BaBi<sub>2</sub>Pt (No. 65) was studied in r²SCAN+rVV10, where its CIE L* equals 74, its a* equals 1, its CIELAB b* (+ yellow, − blue) equals 5 and its CIELAB chroma C* equals 5.